DFT results

Compound, Case, Method, Remark, Result
amorphous indium zinc oxide with an atomic In:Zn ratio of 1:1, "90 O atoms, defect-free, quenched sample 4", r2SCAN with semicore states, such values missed their lab check; a learned potential made the glass, mean absolute ¹⁷O quadrupolar coupling constant C_Q over all sites 2.56 MHz; mean absolute ¹⁷O quadrupolar coupling constant C_Q over the 13 sites coordinated by 3 metal atoms 4.13 MHz; mean absolute ¹⁷O quadrupolar coupling constant C_Q over the 73 sites coordinated by 4 metal atoms 2.29 MHz; mean absolute ¹⁷O quadrupolar coupling constant C_Q over the 4 sites coordinated by 5 metal atoms 2.27 MHz
glassy InGaZnO4, "96 O atoms, defect-free, quenched sample 3", DFT-r2SCAN, such values missed their lab check; a learned potential made the glass, mean absolute ¹⁷O quadrupolar coupling constant C_Q over all sites 3.80 MHz; mean absolute ¹⁷O quadrupolar coupling constant C_Q over the 48 sites coordinated by 3 metal atoms 5.03 MHz; mean absolute ¹⁷O quadrupolar coupling constant C_Q over the 48 sites coordinated by 4 metal atoms 2.56 MHz